Computed values

r2SCAN+rVV10 gives the reaction Si(nPr)Cl3 → Si(nPr)Cl2* + Cl* (Si(nPr)Cl3 = trichloro(propyl)silane) on amorphous HfO2 surface bearing 6.7 OH groups per nm² (cell footprint 1.19 nm²) (remark: this method missed its lab check on barriers; a lower path may exist; one patch of a glass that a learned potential made; other bonds change too) an energy of the transition state with respect to the separated reactants of -0.43 eV.